{"formula": "Th3Pd4", "sg": "R-3", "case": "(11-20) surface", "xc": "r2SCAN+rVV10", "surface energy [J m-2]": 1.50}
{"formula": "Ca₃Zr₄V(AsO₄)₈", "sg": "Fmm2", "xc": "B3LYP", "remark": "the magnetic order is undecided", "maximum local magnetic moment [μ_B]": 2.31, "magnetization [T]": 0.06}
{"formula": "VBO₄", "sg": "I4̄", "xc": "the study of doping limits (r2SCAN, against HSE06's band edges)", "depth of the n-type pinning level below the bottom of the conduction band [eV]": 0.38}
{"formula": "Ga8Ge", "sg": "Fmmm", "xc": "r2SCAN+rVV10", "magnetic moment per atom [μ_B/atom]": 0.00}
{"formula": "(111) K₂Pb₂Te₃ surface", "sg": "C2/c", "xc": "r2SCAN+rVV10", "surface energy [J m-2]": 0.29}
{"formula": "ZrOTe", "sg": "P4/nmm", "xc": "r²SCAN", "bulk modulus K [GPa]": 43}
{"formula": "Fe2Rh5Si", "sg": "Pbam", "xc": "r²SCAN", "calculated E_gap [eV]": 0.00}
{"formula": "(112̄0) Ta₂V₃Si surface", "sg": "P6₃/mmc", "xc": "GGA-PBEsol", "surface energy [J m-2]": 2.79}